Simulation summary

| crystal | symmetry | functional | result |
|---|---|---|---|
| formicaite (C₂H₂CaO₄) | - | r²SCAN + spin-orbit coupling | spin-splitting energy ΔE (VB) 2 meV; spin splitting ΔCB 0.00 meV |
| Cs₄AlSbCl₁₂ | P4/mmm | r²SCAN + spin-orbit coupling | spin-splitting energy ΔE (VB) 0.00 meV; coefficient α of the SOC-induced valence-band spin splitting 0.00 eV Å; spin splitting ΔCB 0.00 meV; spin-splitting coefficient αCB 0.00 eV Å |
| Cs₆CaS₄ | P6₃mc | r²SCAN + spin-orbit coupling | spin-splitting energy ΔE (VB) 0.00 meV; spin splitting ΔCB 0.00 meV |
| C₁₄H₁₂BrF₃O₂ | P2₁ | r²SCAN + spin-orbit coupling | spin-splitting energy ΔE (VB) 0.00 meV; spin splitting ΔCB 0.00 meV |
| Cs4Sn3Br10 | I4/mmm | r²SCAN + spin-orbit coupling | spin-splitting energy ΔE (VB) 0.00 meV; coefficient α of the SOC-induced valence-band spin splitting 0.00 eV Å; spin splitting ΔCB 0.00 meV; spin-splitting coefficient αCB 0.00 eV Å |
| ZnMoO₄·H₂O | C2/c | r²SCAN + spin-orbit coupling | spin-splitting energy ΔE (VB) 0.00 meV; coefficient α of the SOC-induced valence-band spin splitting 0.00 eV Å; spin splitting ΔCB 0.00 meV; spin-splitting coefficient αCB 0.00 eV Å |
| Cs3B3Se10 | P-1 | r²SCAN + spin-orbit coupling | spin-splitting energy ΔE (VB) 0.00 meV; coefficient α of the SOC-induced valence-band spin splitting 0.00 eV Å; spin splitting ΔCB 0.00 meV; spin-splitting coefficient αCB 0.00 eV Å |
| C₄H₆CdN₈S₂ | P2₁/c | r²SCAN + spin-orbit coupling | spin-splitting energy ΔE (VB) 0.00 meV; coefficient α of the SOC-induced valence-band spin splitting 0.00 eV Å; spin splitting ΔCB 0.00 meV; spin-splitting coefficient αCB 0.00 eV Å |